Simulation summary

Formula & Symmetry & System & Method & Remark & Surface energy γ [J/m²] \\
\hline
ordered Ga0.5Al0.5As0.5P0.5 & Cm, no. 8 & (010) surface, 5.9 Å film & DFT (PBE) & doubtful: it includes the strain energy of another functional's geometry & 0.76 \\
CrTaO4 & Cmmm & (100) surface, 9.7 Å film & DFT (PBEsol) & - & 1.73 \\
Li3PS4 & I-42m, no. 121 & (100) surface, 5.5 Å film & r2SCAN+rVV10 & - & 0.60 \\
ordered Zr0.5Ti0.5Si & Pmn21, no. 31 & (100) surface, 7.4 Å film & DFT (r2SCAN) & doubtful: it includes the strain energy of another functional's geometry & 1.91 \\